compound	space group	case	method	remark	substitution energy [eV]
wurtzite gallium arsenide	#186	Pb-for-Ga substitution, 1 in 24	r2SCAN+rVV10	doubtful: it includes the strain energy of another functional's geometry	1.98
Ga2NAs	#160	S-for-N substitution, 1 in 7	GGA-PBEsol	-	-1.20
Ni3Cu3Al2	P-4m2	Pd substituting for Ni (site 2 of 3), 1 in 12	r²SCAN	-	-0.25
willemite-II silicon nitride	#220	Al-for-Si substitution, 1 in 12	GGA-PBEsol	-	1.16
D03 Fe3Ni	-	Ag-for-Ni substitution, 1 in 8	GGA-PBEsol	-	1.56
LiAg7	Fm-3m	Au substituting for Ag (next to 12 Ag), 1 in 28	PET-OMAD-S (machine-learned potential)	-	-0.15
ordered BiTe0.5Se0.5	#156	Cl-for-Se substitution (site 1 of 3), 1 in 9	PBE+D3(BJ)	doubtful	-0.15
MgHg2STe2	#156	vanadium-for-Mg substitution, 1 in 4	r²SCAN	-	1.57
PbSi5C6	#8	P-for-Si substitution (site 3 of 5), 1 in 10	GGA-PBEsol	-	1.85
In2Ga2AlSb5	R3m	Cd substituting for Al, 1 in 4	r2SCAN+D3(BJ)-ATM	doubtful: it includes the strain energy of another functional's geometry	0.66
molybdenite (molybdenum disulfide)	#194	Fe-for-Mo substitution, under +0.75% of biaxial strain in the (0001) plane, 1 in 8	PBE+D3(BJ)	-	2.82
zinc-blende beryllium selenide	-	Sb-for-Se substitution, 1 in 27	MACE-MPA-0 (machine-learned potential)	-	3.17
Nb2CN	Imm2	S substituting for N, 1 in 8	r²SCAN	-	0.93
ordered Ge1.5Si1.5C	#156	Al-for-Si substitution (site 2 of 3), 1 in 12	GGA-PBEsol	-	-1.41
MnS (manganese sulfide)	#119	Zn-for-Mn substitution, 1 in 16	PET-OMat-S (machine-learned potential)	doubtful	-0.74
Ga5AlN3P3	P3m1	Si substituting for N (next to 3 Al and 1 Ga), 1 in 9	r2SCAN+rVV10	doubtful	2.90